Calculated properties

crystal & symmetry & case & theory & result \\
\hline
Ti2FeIr2CuGa2 & P-4m2 & P-4m2 order with 100% unlike pairs & r2SCAN & DOS within ~0.4 eV of E$_{F}$ 0.502 states/eV per atom \\
filled beta-cristobalite-type CsTaN$_{2}$ & - & - & PBEsol & m$_{e}$* 0.37 mₑ \\